First-principles data

binary-encounter-Bethe (BEB) theory on G0W0 levels//ωB97X-D3(BJ) predicts that gaseous B(CH2tBu)Cl2 (name: dichloro(neopentyl)borane) (remark: this method missed its lab check) has a maximum total electron ionization cross section σ_max of 22.9 Å².

binary-encounter-Bethe (BEB) theory on Hartree-Fock orbitals with an ωB97M-V threshold predicts that gaseous AsH2Me (name: methylarsine) (remark: this method missed its lab check) has a maximum total electron ionization cross section σ_max of 7.78 Å².

binary-encounter-Bethe (BEB) theory on Hartree-Fock orbitals with an ωB97M-V threshold gives gaseous TeHPh (name: hydrido(phenyl)tellurium) (remark: this method missed its lab check) a maximum total electron ionization cross section σ_max of 18.0 Å².

binary-encounter-Bethe (BEB) theory on G0W0 levels//ωB97X-D3(BJ) predicts that gaseous RuMeCl (name: chloro(methyl)ruthenium) (remark: not checked against measurements; a ground state's spin is unsure) has a maximum total electron ionization cross section σ_max of 12.9 Å² and an electron energy at the ionization cross section maximum of 70 eV.

binary-encounter-Bethe (BEB) theory on Hartree-Fock orbitals with an ωB97M-V threshold gives gaseous Al2Cl6 (name: aluminium trichloride dimer) (remark: this method missed its lab check) a maximum total electron ionization cross section σ_max of 21.5 Å².

binary-encounter-Bethe (BEB) theory on G0W0 levels//ωB97X-D3(BJ) predicts that gaseous W(OH)2 (name: dihydroxotungsten) (remark: not checked against measurements; a ground state's spin is unsure) has a maximum total electron ionization cross section σ_max of 10.9 Å² and an electron energy at the ionization cross section maximum of 70 eV.

binary-encounter-Bethe (BEB) theory on G0W0 levels//ωB97X-D3(BJ) predicts that gaseous PMe2(tBu) (name: (tert-butyl)dimethylphosphine) (remark: this method missed its lab check) has a maximum total electron ionization cross section σ_max of 22.5 Å².

binary-encounter-Bethe (BEB) theory on G0W0 levels//ωB97X-D3(BJ) predicts that gaseous SiCl3(NiPr2) (name: trichloro(diisopropylamino)silane) (remark: this method missed its lab check) has a maximum total electron ionization cross section σ_max of 32.3 Å².

binary-encounter-Bethe (BEB) theory on G0W0 levels//ωB97X-D3(BJ) gives gaseous ScCl3(NMe3) (name: trichloro(trimethylamine)scandium) (remark: not checked against measurements) a maximum total electron ionization cross section σ_max of 24.7 Å² and an electron energy at the ionization cross section maximum of 72 eV.

binary-encounter-Bethe (BEB) theory on Hartree-Fock orbitals with an ωB97M-V threshold predicts that gaseous SiClI3 (name: chlorotriiodosilane) (remark: this method missed its lab check) has a maximum total electron ionization cross section σ_max of 20.5 Å².

binary-encounter-Bethe (BEB) theory on Hartree-Fock orbitals with an ωB97M-V threshold predicts that gaseous As(NHMe)3 (name: tris(methylamino)arsine) (remark: this method missed its lab check) has a maximum total electron ionization cross section σ_max of 19.0 Å².

binary-encounter-Bethe (BEB) theory on Hartree-Fock orbitals with an ωB97M-V threshold gives gaseous AlH(NHMe) (name: hydrido(methylamido)aluminium) (remark: this method missed its lab check) a maximum total electron ionization cross section σ_max of 9.03 Å².

binary-encounter-Bethe (BEB) theory on G0W0 levels//ωB97X-D3(BJ) predicts that gaseous AlH(OMe)2 (name: hydridodimethoxoaluminium) (remark: this method missed its lab check) has a maximum total electron ionization cross section σ_max of 12.7 Å².

binary-encounter-Bethe (BEB) theory on Hartree-Fock orbitals with an ωB97M-V threshold gives gaseous SnBr (name: tin monobromide) (remark: this method missed its lab check) a maximum total electron ionization cross section σ_max of 9.09 Å².

binary-encounter-Bethe (BEB) theory on G0W0 levels//ωB97X-D3(BJ) predicts that gaseous Se(vinyl)2 (name: divinylselenium) (remark: this method missed its lab check) has a maximum total electron ionization cross section σ_max of 14.9 Å².

binary-encounter-Bethe (BEB) theory on G0W0 levels//ωB97X-D3(BJ) gives gaseous Fe(O2CH) (name: (formato)iron) (remark: not checked against measurements; a ground state's spin is unsure) a maximum total electron ionization cross section σ_max of 8.79 Å² and an electron energy at the ionization cross section maximum of 92 eV.